BiSbS3, sheet, cell parameters taken from BiSbSe3
functional: HSE06@PBE
remark: doubtful
electron affinity (EA): 5.53 eV

BiScSeTe2, sheet, +1.2% uniaxial strain along a shortest lattice vector
functional: HSEsol
electron affinity (EA): 4.53 eV

HfZr2Se5Te, sheet
functional: DFT (PBE)
electron affinity (EA): 4.98 eV

Sb2Te2Se, sheet, in-plane strain: +1%, biaxial
functional: DFT (PBE)
electron affinity (EA): 4.15 eV

ordered InSe0.5S0.5, sheet, in-plane strain: +1.5%, biaxial
functional: RPBE
remark: doubtful
electron affinity (EA): 4.40 eV

TlGaSSe, sheet
functional: HSE06@PBE
remark: doubtful
electron affinity (EA): 4.11 eV

Sn4S5Se3, sheet, +1.2% biaxial strain in its plane
functional: HSE06@PBE
remark: doubtful
electron affinity (EA): 4.96 eV

InSe, sheet
functional: optB88-vdW
electron affinity (EA): 4.79 eV

ordered W0.5Mo0.5O3, sheet, uniaxially strained by +1.5% along a shortest lattice vector, transverse dimensions unchanged
functional: DFT (PBE)
remark: doubtful
electron affinity (EA): 6.89 eV

Mg2SnBr6, sheet, in-plane strain: +0.8%, biaxial
functional: DFT (PBE)
electron affinity (EA): 3.35 eV

SnPtS2Te2, sheet
functional: hybrid DFT (HSE06)
remark: doubtful
electron affinity (EA): 4.11 eV

GeBi2Te4, sheet, +0.5% biaxial strain in its plane
functional: DFT (PBE)
remark: doubtful
electron affinity (EA): 4.37 eV

Bi2Te2Se, sheet, in-plane strain: +1.5%, biaxial
functional: HSE06@PBE
electron affinity (EA): 4.49 eV

Sb2Te3, sheet, in-plane strain: +3%, biaxial
functional: DFT (r2SCAN)
electron affinity (EA): 4.62 eV

WSeTe, sheet, +2% in-plane uniaxial strain perpendicular to the shortest lattice vector, other dimensions fixed
functional: hybrid DFT (HSE06)
electron affinity (EA): 3.33 eV

WMoSe4, sheet
functional: DFT (PBEsol)
electron affinity (EA): 5.02 eV